non-crystalline Si<sub>3</sub>N<sub>4</sub> with surface concentrations [NH<sub>2</sub>] = 4.3 nm⁻² and [NH] = 4.3 nm⁻², etch step (*N)SiF3 + HF(g) → *NH + SiF4(g) (HF breaking the last Si-N back bond, with a neighbouring group of the surface as the proton's relay; once the site has reacted with 2 HF), at the silicon atom originally bound to fluorine at 1.58, 1.58 and 1.58 Å and to nitrogen at 1.67 Å, with the 1.67 Å bond being cleaved, 1.16 nm² slab model; RPBE//r2SCAN+rVV10 (remark: not checked against measurements; one patch of a glass that a learned potential made; one site of one small amorphous model; the surface is metastable, as it has a lower form); reactant adsorption energy (negative if bound): -0.40 eV; overall reaction energy at the best site identified (reactants and products both separated): -0.52 eV
germanium (100)-(2×1) surface, dimer dangling bonds each saturated by one H, reaction Ge-H* + AlMe3 → Ge-Me* + AlHMe2 (ligand's swap with surface hydrogen), periodic surface cell, 1.28 nm²; ωB97M-V//r2SCAN+rVV10 (remark: not checked against measurements); adsorption energy before reaction (negative if bound): -0.63 eV; reaction energy ΔE, separated reactants → separated products: 0.15 eV; energy change from separated reactants to products still adsorbed on the surface: -0.51 eV; desorption energy of the gas-phase product: 0.67 eV
bare Si(100) surface with buckled (asymmetric) dimers ordered p(2×2), reaction HfCl4 → HfCl3* + Cl* (dissociative adsorption), periodic surface cell, 1.18 nm²; RPBE//r2SCAN+rVV10 (remark: not checked against measurements; a more strongly bound state lies off this path); adsorption energy before reaction (negative if bound): -0.21 eV
otherwise H-covered GaN(0001), reaction GeH4(g) + NH2* → NH(GeH3)* + H2(g) (exchange with a surface group; the two bonds swap partners) at a surface Ga atom, H on three top atoms in four, a neighbouring Ga bears H, 1.05 nm² cell; rev-vdW-DF2//r2SCAN+rVV10 (remark: not checked against measurements; the surface rearranged as it relaxed); adsorption energy before reaction (negative if bound): -0.52 eV; reaction energy ΔE, separated reactants → separated products: 0.02 eV; energy change from separated reactants to products still adsorbed on the surface: -0.16 eV; desorption energy of the gas-phase product: 0.18 eV
OH-terminated α-cristobalite SiO<sub>2</sub>(101), 4.9 single SiOH/nm², reaction O-Co(C5H5)* + MeOH → O-Co(OMe)* + CpH (co-reactant's ligand exchange; following O-H* + CoCp2 → O-Co(C5H5)* + CpH; the grafted Co is bonded to one O and one OH of the surface), periodic surface cell, 1.63 nm²; r2SCAN+rVV10 (remark: not checked against measurements; its electronic state is in doubt; the reference surface isn't in its lowest form; the reference surface relaxed to a lower form); adsorption energy before reaction (negative if bound): -0.98 eV
3C-SiC(001)-2x1, H-covered except at the site, reaction SiF4(g) → SiF3* + F* (dissociative adsorption) at the two atoms of one dimer (bare Si and bare Si), periodic surface cell, 1.52 nm²; rev-vdW-DF2//r2SCAN+rVV10 (remark: not checked against measurements); adsorption energy before reaction (negative if bound): -0.24 eV; energy of the product relative to the separated reactants: -2.55 eV
α-AlF<sub>3</sub>(11-20) slab, ligand transfer F* + SiCl2(CH3)2 → Cl* + SiFCl(CH3)2, which hands Cl to a top Al atom (originally bonded to 5 F), 1.39 nm^2 surface supercell; ωB97M-V//r2SCAN+rVV10 (remark: not checked against measurements); adsorption energy before reaction (negative if bound): -1.15 eV; overall reaction energy, separated reactants to separated products: -0.21 eV; reaction energy with products still adsorbed, relative to the separated reactants: -1.12 eV; desorption energy of the volatile product: 0.91 eV
hydroxylated β-Ga2O3(010), with 5.8 terminal OH and 5.8 bridging OH per nm², reaction O-Ga(NMe2)2* + H2O → O-Ga(NMe2)(OH)* + HNMe2 (co-reactant's ligand exchange; following O-H* + Ga(NMe2)3 → O-Ga(NMe2)2* + HNMe2; the grafted Ga is bonded to one O and one OH of the surface), 1.37 nm² cell; r2SCAN+rVV10 (remark: not checked against measurements); adsorption energy before reaction (negative if bound): -1.00 eV; ΔE<sub>rxn</sub> from the separated reactants to the separated products, at the most favourable site found: -0.58 eV; energy change from separated reactants to products still adsorbed on the surface: -0.90 eV
hydroxylated anatase TiO<sub>2</sub>(001) with 4.7 terminal OH/nm², reaction O-Ti(NEtMe)3* + H2O → O-Ti(NEtMe)2(OH)* + HNEtMe (co-reactant's ligand exchange; following O-H* + Ti(NEtMe)4 → O-Ti(NEtMe)3* + HNEtMe; the grafted Ti is bonded to one O of the surface), periodic surface cell, 1.28 nm²; RPBE//r2SCAN+rVV10 (remark: not checked against measurements; the starting surface has a lower form); adsorption energy before reaction (negative if bound): 0.21 eV; reaction energy ΔE, separated reactants → separated products: -1.03 eV; energy change from separated reactants to products still adsorbed on the surface: -0.26 eV; desorption energy of the gas-phase product: -0.76 eV
β-ZrF4(100), ligand transfer F* + SiCl4 → Cl* + SiFCl3, which hands Cl to a top Zr atom (originally bonded to 6 F; already with 1 Cl in place of as many F), 1.54 nm² cell; r2SCAN+rVV10 (remark: not checked against measurements); adsorption energy before reaction (negative if bound): -0.55 eV; overall reaction energy, separated reactants to separated products: -0.06 eV; reaction energy with products still adsorbed, relative to the separated reactants: -0.51 eV; desorption energy of the volatile product: 0.45 eV
hydroxylated wz-ZnO(0001) with 5.6 bridging OH per nm², reaction O-H* + Ti(OiPr)4 → O-Ti(OiPr)3* + iPrOH (first ligand exchange), periodic surface cell, 1.08 nm²; HSE06-D3(BJ)//r2SCAN+rVV10 (remark: not checked against measurements; the polar slab has an unscreened field); adsorption energy before reaction (negative if bound): -2.74 eV; reaction energy ΔE, separated reactants → separated products: -1.97 eV; energy change from separated reactants to products still adsorbed on the surface: -2.14 eV; desorption energy of the gas-phase product: 0.17 eV
bare InP(110) surface, etch step CCl4(g) → CCl3 (near the surface, with no covalent bond to it) + Cl (on 1 In) (CCl4 breaking its C-Cl bond), 1.47 nm^2 surface supercell; rev-vdW-DF2//r2SCAN+rVV10 (remark: not checked against measurements); adsorption energy before reaction (negative if bound): -0.40 eV; E(product) − E(separated reactants): 0.09 eV